| Formula | System | Method | Remark | C_Q(¹⁷O) [MHz] | η (EFG) |
|---|---|---|---|---|---|
| amorphous InGaZnO4 of low density (4.75 g/cm³) | O atom (bonded to 1 In, 1 Ga and 1 Zn at 1.78 to 2.05 Å), defect-free, quenched sample 3 | r²SCAN | such values missed their lab check; a learned potential made the glass | 4.72 | 0.72 |